First-principles data

Calculations on Be2AlAsSe2 in #44 with r2SCAN+rVV10 yield a mean longitudinal optical phonon energy ħω_LO of 58 meV and a zero-frequency permittivity ε(0) used in polaron modelling of 8.6.